First-principles data

Crystal  Space group  Case  Functional  Frequency below which heat is carried (50%) [cm-1]  Frequency below which heat is carried (90%) [cm-1]
Sr3Ni2O5  Immm  at 300 K  r2SCAN+U  79  227
MnCrTi(PO₄)₃  R3c, No. 161  at 600 K  r2SCAN+U  58  240
rhombohedral double perovskite lanthanum nickel manganese oxide  -  at 300 K  r2SCAN+U  89  322
ScIn(PO₄)₂  I4̄m2, No. 119  at 300 K  r2SCAN  92  246
Na₂MnTe₂  Ibam, No. 72  at 300 K  r2SCAN+rVV10  26  62
K2Zn4Mn2Si4O15  Imm2  at 300 K  r2SCAN+U  57  155
CdBeSe₂  Pmc2₁, No. 26  at 300 K  r2SCAN  35  108
Ti(IO3)4  P-1  at 300 K  r2SCAN+rVV10  52  317